Simulation summary

O vacancy near the a-Al2O3/SnO(001) interface, 7.6 Å into the SnO from interface 2, at a site bonded to 4 Sn / HSE06+D3(BJ) (remark: one site in one model; one charge is only metastable; this method missed its lab check) / E(+1/0) − EV, with EV of SnO -0.06 eV / EC − Et (+1/0, SnO) 0.31 eV / thermodynamic transition level ε(+1/0) relative to the valence band maximum of amorphous Al2O3 3.12 eV / energy from the +1/0 transition level up to the amorphous Al2O3 CBM 2.32 eV